Computed values

- MgPd$_8$Al$_2$ (Immm, #71): DFT-r2SCAN plasma energy 4.03 eV, RMS Fermi velocity 5.64 ×10⁵ m/s, figure of merit ρ$_{0λ}$ 18.9 ×10⁻¹⁶ Ω m², minimum plasma frequency 3.53 eV, plasma frequency along the direction where it is highest 4.39 eV, product of resistivity and electron mean free path along the most favourable axis 16.1 ×10⁻¹⁶ Ω m²
- Mg$_6$ZrBi (Amm2, #38): DFT-r2SCAN plasma energy 2.30 eV, RMS Fermi velocity 3.58 ×10⁵ m/s, figure of merit ρ$_{0λ}$ 36.4 ×10⁻¹⁶ Ω m², minimum plasma frequency 1.88 eV, plasma frequency along the direction where it is highest 2.52 eV, product of resistivity and electron mean free path along the most favourable axis 31.2 ×10⁻¹⁶ Ω m²
- GdTc$_2$P$_2$ (I4/mmm, #139): DFT-r2SCAN plasma energy 4.63 eV, RMS Fermi velocity 4.99 ×10⁵ m/s, figure of merit ρ$_{0λ}$ 12.0 ×10⁻¹⁶ Ω m², minimum plasma frequency 4.07 eV, plasma frequency along the direction where it is highest 5.59 eV, product of resistivity and electron mean free path along the most favourable axis 8.94 ×10⁻¹⁶ Ω m²
- NiPtZnAl (P4mm, #99): DFT-r2SCAN plasma energy 6.00 eV, RMS Fermi velocity 6.72 ×10⁵ m/s, figure of merit ρ$_{0λ}$ 10.5 ×10⁻¹⁶ Ω m², minimum plasma frequency 5.30 eV, plasma frequency along the direction where it is highest 7.19 eV, product of resistivity and electron mean free path along the most favourable axis 8.47 ×10⁻¹⁶ Ω m²
- Pd$_6$InSn (P4/mmm, #123): DFT-r2SCAN plasma energy 4.15 eV, RMS Fermi velocity 4.02 ×10⁵ m/s, figure of merit ρ$_{0λ}$ 13.4 ×10⁻¹⁶ Ω m², minimum plasma frequency 4.03 eV, plasma frequency along the direction where it is highest 4.21 eV, product of resistivity and electron mean free path along the most favourable axis 13.2 ×10⁻¹⁶ Ω m²
- Y6CrBi2 (P-62m): r2SCAN+rVV10 plasma energy 1.88 eV, RMS Fermi velocity 2.76 ×10⁵ m/s, figure of merit ρ$_{0λ}$ 40.9 ×10⁻¹⁶ Ω m², minimum plasma frequency 1.46 eV, plasma frequency along the direction where it is highest 2.51 eV, product of resistivity and electron mean free path along the most favourable axis 21.3 ×10⁻¹⁶ Ω m²
- NiRhGaAl (Pmmm): DFT-r2SCAN plasma energy 6.35 eV, RMS Fermi velocity 7.14 ×10⁵ m/s, figure of merit ρ$_{0λ}$ 9.95 ×10⁻¹⁶ Ω m², minimum plasma frequency 5.06 eV, plasma frequency along the direction where it is highest 8.17 eV, product of resistivity and electron mean free path along the most favourable axis 6.17 ×10⁻¹⁶ Ω m²
- La8Ge5Te (I-4): DFT-r2SCAN plasma energy 1.52 eV, RMS Fermi velocity 1.83 ×10⁵ m/s, figure of merit ρ$_{0λ}$ 42.9 ×10⁻¹⁶ Ω m², minimum plasma frequency 1.38 eV, plasma frequency along the direction where it is highest 1.77 eV, product of resistivity and electron mean free path along the most favourable axis 33.1 ×10⁻¹⁶ Ω m²
- La2YMgN (P4/mmm): r2SCAN+rVV10 plasma energy 3.46 eV, RMS Fermi velocity 3.77 ×10⁵ m/s, figure of merit ρ$_{0λ}$ 16.3 ×10⁻¹⁶ Ω m², minimum plasma frequency 3.12 eV, plasma frequency along the direction where it is highest 3.61 eV, product of resistivity and electron mean free path along the most favourable axis 14.7 ×10⁻¹⁶ Ω m²
- Ag$_2$AuZn (P4/mmm, #123): DFT-r2SCAN plasma energy 8.32 eV, RMS Fermi velocity 12.8 ×10⁵ m/s, figure of merit ρ$_{0λ}$ 9.34 ×10⁻¹⁶ Ω m², minimum plasma frequency 8.25 eV, plasma frequency along the direction where it is highest 8.36 eV, product of resistivity and electron mean free path along the most favourable axis 9.24 ×10⁻¹⁶ Ω m²
- Co$_7$Sn$_8$ (P2/m, #10): DFT-r2SCAN plasma energy 3.49 eV, RMS Fermi velocity 4.64 ×10⁵ m/s, figure of merit ρ$_{0λ}$ 20.7 ×10⁻¹⁶ Ω m², minimum plasma frequency 1.97 eV, plasma frequency along the direction where it is highest 4.75 eV, product of resistivity and electron mean free path along the most favourable axis 11.8 ×10⁻¹⁶ Ω m²
- LaIn (Cmcm, #63): DFT-r2SCAN plasma energy 2.29 eV, RMS Fermi velocity 3.80 ×10⁵ m/s, figure of merit ρ$_{0λ}$ 37.7 ×10⁻¹⁶ Ω m², minimum plasma frequency 2.12 eV, plasma frequency along the direction where it is highest 2.37 eV, product of resistivity and electron mean free path along the most favourable axis 34.7 ×10⁻¹⁶ Ω m²
- MgZr$_3$Zn$_2$ (P4/mmm, #123): DFT-r2SCAN plasma energy 1.95 eV, RMS Fermi velocity 3.26 ×10⁵ m/s, figure of merit ρ$_{0λ}$ 44.3 ×10⁻¹⁶ Ω m², minimum plasma frequency 1.93 eV, plasma frequency along the direction where it is highest 1.99 eV, product of resistivity and electron mean free path along the most favourable axis 41.6 ×10⁻¹⁶ Ω m²
- MnIBr$_2$ (Cm, #8): r2SCAN+U+rVV10 plasma energy 1.34 eV, RMS Fermi velocity 1.90 ×10⁵ m/s, figure of merit ρ$_{0λ}$ 57.7 ×10⁻¹⁶ Ω m², minimum plasma frequency 0.66 eV, plasma frequency along the direction where it is highest 1.64 eV, product of resistivity and electron mean free path along the most favourable axis 39.7 ×10⁻¹⁶ Ω m²
- V$_4$WRu$_5$ (P4/mmm, #123): DFT-r2SCAN plasma energy 4.49 eV, RMS Fermi velocity 3.20 ×10⁵ m/s, figure of merit ρ$_{0λ}$ 9.15 ×10⁻¹⁶ Ω m², minimum plasma frequency 2.89 eV, plasma frequency along the direction where it is highest 5.10 eV, product of resistivity and electron mean free path along the most favourable axis 7.21 ×10⁻¹⁶ Ω m²
- Pd7PtCu4 (P-1): DFT-r2SCAN plasma energy 4.15 eV, RMS Fermi velocity 2.83 ×10⁵ m/s, figure of merit ρ$_{0λ}$ 9.94 ×10⁻¹⁶ Ω m², minimum plasma frequency 3.60 eV, plasma frequency along the direction where it is highest 4.83 eV, product of resistivity and electron mean free path along the most favourable axis 7.62 ×10⁻¹⁶ Ω m²
- MgNiRh$_2$B (P4/mmm, #123): DFT-r2SCAN plasma energy 3.43 eV, RMS Fermi velocity 3.79 ×10⁵ m/s, figure of merit ρ$_{0λ}$ 17.0 ×10⁻¹⁶ Ω m², minimum plasma frequency 3.42 eV, plasma frequency along the direction where it is highest 3.43 eV, product of resistivity and electron mean free path along the most favourable axis 16.7 ×10⁻¹⁶ Ω m²
- Y$_2$Ru$_3$Si (P6$_3$/mmc, #194): DFT-r2SCAN plasma energy 3.10 eV, RMS Fermi velocity 3.26 ×10⁵ m/s, figure of merit ρ$_{0λ}$ 17.7 ×10⁻¹⁶ Ω m², minimum plasma frequency 3.09 eV, plasma frequency along the direction where it is highest 3.13 eV, product of resistivity and electron mean free path along the most favourable axis 16.8 ×10⁻¹⁶ Ω m²
- Nb$_4$GeC$_2$N (P$\bar{6}$m2, #187): DFT-r2SCAN plasma energy 5.22 eV, RMS Fermi velocity 5.71 ×10⁵ m/s, figure of merit ρ$_{0λ}$ 10.8 ×10⁻¹⁶ Ω m², minimum plasma frequency 3.70 eV, plasma frequency along the direction where it is highest 5.83 eV, product of resistivity and electron mean free path along the most favourable axis 9.00 ×10⁻¹⁶ Ω m²
- CuAu$_{12}$Zn$_7$ (R$\bar{3}$, #148): DFT-r2SCAN plasma energy 5.73 eV, RMS Fermi velocity 9.02 ×10⁵ m/s, figure of merit ρ$_{0λ}$ 14.2 ×10⁻¹⁶ Ω m², minimum plasma frequency 4.92 eV, plasma frequency along the direction where it is highest 6.09 eV, product of resistivity and electron mean free path along the most favourable axis 12.8 ×10⁻¹⁶ Ω m²
- La$_3$Ni$_7$Cu$_2$ (R$\bar{3}$m, #166): DFT-r2SCAN plasma energy 2.82 eV, RMS Fermi velocity 2.78 ×10⁵ m/s, figure of merit ρ$_{0λ}$ 18.5 ×10⁻¹⁶ Ω m², minimum plasma frequency 2.41 eV, plasma frequency along the direction where it is highest 3.51 eV, product of resistivity and electron mean free path along the most favourable axis 13.2 ×10⁻¹⁶ Ω m²
- AgZr$_3$S$_6$ (R$\bar{3}$, #148): DFT-r2SCAN plasma energy 2.28 eV, RMS Fermi velocity 3.75 ×10⁵ m/s, figure of merit ρ$_{0λ}$ 37.4 ×10⁻¹⁶ Ω m², minimum plasma frequency 1.06 eV, plasma frequency along the direction where it is highest 2.70 eV, product of resistivity and electron mean free path along the most favourable axis 27.2 ×10⁻¹⁶ Ω m²
- CaMoRuP$_2$ (I$\bar{4}$m2, #119): DFT-r2SCAN plasma energy 3.07 eV, RMS Fermi velocity 3.51 ×10⁵ m/s, figure of merit ρ$_{0λ}$ 18.9 ×10⁻¹⁶ Ω m², minimum plasma frequency 1.66 eV, plasma frequency along the direction where it is highest 3.58 eV, product of resistivity and electron mean free path along the most favourable axis 14.2 ×10⁻¹⁶ Ω m²
- FeNi$_2$PdPt (P2$_1$/m, #11): DFT-r2SCAN plasma energy 4.92 eV, RMS Fermi velocity 3.80 ×10⁵ m/s, figure of merit ρ$_{0λ}$ 11.4 ×10⁻¹⁶ Ω m², minimum plasma frequency 4.74 eV, plasma frequency along the direction where it is highest 5.00 eV, product of resistivity and electron mean free path along the most favourable axis 10.1 ×10⁻¹⁶ Ω m²
- LaMg$_2$Ru (Pnma, #62): DFT-r2SCAN plasma energy 2.62 eV, RMS Fermi velocity 3.85 ×10⁵ m/s, figure of merit ρ$_{0λ}$ 29.1 ×10⁻¹⁶ Ω m², minimum plasma frequency 2.46 eV, plasma frequency along the direction where it is highest 2.85 eV, product of resistivity and electron mean free path along the most favourable axis 25.5 ×10⁻¹⁶ Ω m²
- La$_4$Pd$_3$Zn (Pmm2, #25): DFT-r2SCAN plasma energy 3.31 eV, RMS Fermi velocity 3.83 ×10⁵ m/s, figure of merit ρ$_{0λ}$ 18.3 ×10⁻¹⁶ Ω m², minimum plasma frequency 2.59 eV, plasma frequency along the direction where it is highest 3.92 eV, product of resistivity and electron mean free path along the most favourable axis 13.5 ×10⁻¹⁶ Ω m²
- Ag$_4$Zn$_5$Sn (Immm, #71): DFT-r2SCAN plasma energy 7.10 eV, RMS Fermi velocity 11.0 ×10⁵ m/s, figure of merit ρ$_{0λ}$ 11.1 ×10⁻¹⁶ Ω m², minimum plasma frequency 7.04 eV, plasma frequency along the direction where it is highest 7.16 eV, product of resistivity and electron mean free path along the most favourable axis 10.8 ×10⁻¹⁶ Ω m²
- Ba8Ca (I4/mmm): DFT-r2SCAN plasma energy 1.51 eV, RMS Fermi velocity 2.26 ×10⁵ m/s, figure of merit ρ$_{0λ}$ 52.7 ×10⁻¹⁶ Ω m², minimum plasma frequency 1.46 eV, plasma frequency along the direction where it is highest 1.62 eV, product of resistivity and electron mean free path along the most favourable axis 42.2 ×10⁻¹⁶ Ω m²
- Sr$_3$Pd$_4$Bi$_4$ (Immm, #71): r2SCAN+rVV10 plasma energy 3.38 eV, RMS Fermi velocity 4.92 ×10⁵ m/s, figure of merit ρ$_{0λ}$ 22.7 ×10⁻¹⁶ Ω m², minimum plasma frequency 2.65 eV, plasma frequency along the direction where it is highest 3.90 eV, product of resistivity and electron mean free path along the most favourable axis 18.7 ×10⁻¹⁶ Ω m²
- In$_3$Ga$_4$Sn$_2$ (P$\bar{1}$, #2): DFT-r2SCAN plasma energy 6.27 eV, RMS Fermi velocity 9.72 ×10⁵ m/s, figure of merit ρ$_{0λ}$ 13.1 ×10⁻¹⁶ Ω m², minimum plasma frequency 5.07 eV, plasma frequency along the direction where it is highest 7.55 eV, product of resistivity and electron mean free path along the most favourable axis 9.53 ×10⁻¹⁶ Ω m²
- Y$_5$BiTe$_5$ (C2/m, #12): r2SCAN+rVV10 plasma energy 3.32 eV, RMS Fermi velocity 6.44 ×10⁵ m/s, figure of merit ρ$_{0λ}$ 29.7 ×10⁻¹⁶ Ω m², minimum plasma frequency 2.94 eV, plasma frequency along the direction where it is highest 3.62 eV, product of resistivity and electron mean free path along the most favourable axis 25.8 ×10⁻¹⁶ Ω m²
- AgAl (P4/nmm, #129): DFT-r2SCAN plasma energy 7.15 eV, RMS Fermi velocity 11.6 ×10⁵ m/s, figure of merit ρ$_{0λ}$ 11.7 ×10⁻¹⁶ Ω m², minimum plasma frequency 6.30 eV, plasma frequency along the direction where it is highest 7.54 eV, product of resistivity and electron mean free path along the most favourable axis 10.8 ×10⁻¹⁶ Ω m²